First-principles data

## trigonal Mg₄CdS₅ (space group P3m1)
r2SCAN+rVV10 results
bulk modulus: 61 GPa

## Hg2Mo2O7 (space group P2/c)
DFT-r2SCAN results
bulk modulus: 56 GPa

## orthorhombic CdPdO₂ (space group Pmna)
DFT-r2SCAN results
bulk modulus: 141 GPa

## CdGa₂O₄ spinel
DFT-r2SCAN results
bulk modulus: 182 GPa

## CuZn2AlSe4 (space group I-42m)
DFT-r2SCAN results
bulk modulus: 68 GPa

## orthorhombic GdV₂O₄ (space group Fddd)
r2SCAN+U+rVV10 results
bulk modulus: 180 GPa

## orthorhombic Ca₂AlGe₂ (space group Ibam)
DFT-r2SCAN results
bulk modulus: 49 GPa

## monoclinic Mn₁₃Al₄Sb₂Si₂O₂₈ (space group C2/m)
r2SCAN+U results
bulk modulus: 143 GPa

## monoclinic CsGaTe₂ (space group C2/c)
r2SCAN+rVV10 results
bulk modulus: 14 GPa

## orthorhombic BiInS (space group Pnma)
r2SCAN+rVV10 results
bulk modulus: 32 GPa

## pyrochlore Tm₂Sn₂O₇
DFT-r2SCAN results
bulk modulus: 194 GPa

## triclinic Ag₁₆PdSn₇Se₁₆S₈ (space group P1)
r2SCAN+rVV10 results
bulk modulus: 43 GPa

## hexagonal SrPd₃Ga₂ (space group P6/mmm)
DFT-r2SCAN results
bulk modulus: 111 GPa

## SmFe2SiC (space group Cmcm)
DFT-r2SCAN results
bulk modulus: 137 GPa

## Sc2HfS4 (space group C2/m)
r2SCAN+rVV10 results
bulk modulus: 85 GPa

## BaTeS3 (space group Pnma)
DFT-r2SCAN results
bulk modulus: 28 GPa

## orthorhombic NaGaO₂ (space group Pbca)
DFT-r2SCAN results
bulk modulus: 76 GPa

## rhombohedral HfZr₄N₅ (space group R-3m)
DFT-PBEsol results
bulk modulus: 269 GPa

## C6H5N3 (space group Pna21)
DFT-r2SCAN results
bulk modulus: 5 GPa

## YSiTe3 (space group P21/m)
r2SCAN+rVV10 results
bulk modulus: 28 GPa

## orthorhombic Mg₂Pd₂Ga (space group Immm)
DFT-r2SCAN results
bulk modulus: 93 GPa

## CsCl-type RuSi (space group Pm-3m)
DFT-PBEsol results
bulk modulus: 278 GPa

## tetragonal WNi₆Zn (space group P4/mmm)
DFT-r2SCAN results
bulk modulus: 228 GPa

## tetragonal La₃Co₂B₂N₃ (space group I4/mmm)
DFT-r2SCAN results
bulk modulus: 161 GPa